First-principles data

Crystal  Case  Functional  Remark  q_Bader(ads) [e]  Change in surface work function after adsorption [eV]  Largest harmonic frequency of the adsorbed species [cm-1]
Ru(CH3)Cp(CO)2 adsorbed on Ru(0001) precovered with 10.1 H per nm²  1.59 nm² cell  rev-vdW-DF2  the search may have missed a lower arrangement of the layer  -0.80  -0.81  3166
HI adsorbed on Mo(110) precovered with 2.3 (EtCp) per nm²  1.75 nm² cell  rev-vdW-DF2  an adsorbed state may be short-lived; only a state on top of the layer, and a chemisorbed one may have been missed  -0.01  0.11  2107